First-principles data

At the binary-encounter-Bethe (BEB) theory on Hartree-Fock orbitals with an ωB97M-V threshold level, gaseous ZnMe2(PMe3) (name: dimethyl(trimethylphosphine)zinc) (remark: not checked against measurements) shows a Maxwellian-averaged ionization rate coefficient at an electron temperature of 2 eV of 7.2e-16 m³/s and a Maxwellian-averaged ionization rate coefficient at an electron temperature of 3 eV of 4.9e-15 m³/s.

At the r²SCAN level, an O atom (bonded to 2 In and 2 Zn; 3.96 Å from the defect) at interstitial H (charge +1; as a hydroxyl; nearest metals Zn at 2.2 Å, Zn at 2.4 Å, Zn at 2.4 Å, Zn at 2.5 Å and Zn at 3.2 Å) in amorphous In-Ga-Zn oxide (In:Ga:Zn = 2:1:3) (remark: not checked against measurements; a learned potential made the glass; includes a lasting rearrangement of the glass; without the cell's charged background, about 0.2 eV higher per unit of positive charge; with the core hole its sign may differ) shows an initial-state O 1s core-level binding energy shift relative to the O average in the defect-free film of 0.19 eV and a defect-induced initial-state shift in the O 1s binding energy of the same atom of 0.03 eV.

At the PBEsol + non-self-consistent spin-orbit coupling on rescaled r²SCAN geometries level, a free-standing 1.01 nm diameter [0001] nanowire of NbSi2 in P6222 (36 atoms per repeat, as Nb12Si24, 300 K, current along the wire) (remark: not checked against measurements; partly reconstructed from the ideal cut; functionals differ widely on its moments; its moments gain little, and may vanish with more k-points) shows a ballistic conductance of 3.44 G₀, a ballistic conductance per unit cross-sectional area of 0.336 ×10¹⁵ S/m², a ratio of ballistic conductance per cross-sectional area to that of the bulk of 0.959 and a ratio of electrical conductivity to that of the bulk for a common constant relaxation time of 0.308.

At the ωB97M-V//ωB97X-D3(BJ) level, the gas-phase dissociative ionization e⁻ + Sn(NMe2) → Sn + NMe2⁺ (rearranged) + 2 e⁻ (remark: not checked against measurements; an atom's spin-orbit lowering may be too small) shows a 0 K thermochemical threshold energy of 8.23 eV.

At the LAK on r²SCAN geometries level, an O atom (bonded to 2 Ga and 1 Zn at 1.86 to 1.97 Å) in non-crystalline Ga-Zn oxide of metal composition Ga:Zn = 1:1 (sample 8, generated by quenching, no defect introduced) (remark: such values missed their lab check; a learned potential made the glass) shows a ¹⁷O quadrupole coupling C_Q (eQV_zz/h) of 5.13 MHz.

According to LDA, a 5-layer stack of H-MoTe2 in AbA BcB AbA BcB CaC stacking (site order: bottom to top, uppercase = anion) (remark: not checked against measurements) has a valence band maximum with respect to the top-surface vacuum level of -5.073 eV and a vacuum-aligned CBM (top-side vacuum reference) of -4.316 eV.

According to r²SCAN on r²SCAN+rVV10 geometries, the reaction Ge-Se + CH3OH → Ge-OCH3 + H-Se of one molecule with one Ge-Se bond in amorphous GeSe network (at one 2.41 Å bond picked for a low transition state and for a low product, with the attacked Ge bonded to 1 Se and 3 Ge, and the leaving Se to 2 Ge at an angle of 113° to the bond) (remark: the same calculation in r2SCAN+rVV10 missed its lab check on reaction energies; a learned potential made the glass; the attacked bond doesn't fully break) has an energy change on reaction, starting from the free gas and the gas-free glass (negative when favoured) of 0.84 eV.

At the r²SCAN level, an ordered alloy with S on 1 of 16 Ge sites in Ge in Fd-3m (neutral Ge15S cell of symmetry R3m, in tension along [111], other stresses relaxed) shows a Ge-S bond length (most elongated bond of this type) under a tensile strain of 0% of 2.532 Å, a Ge-S bond length (most elongated bond of this type) under a tensile strain of 1% of 2.566 Å, a Ge-S bond length (most elongated bond of this type) under a tensile strain of 2.5% of 2.665 Å, a Ge-S bond length (most elongated bond of this type) under a tensile strain of 5% of 2.830 Å, a Ge-S bond length (most elongated bond of this type) under a tensile strain of 7.5% of 2.961 Å and a Ge-S bond length (most elongated bond of this type) under a tensile strain of 10% of 3.084 Å.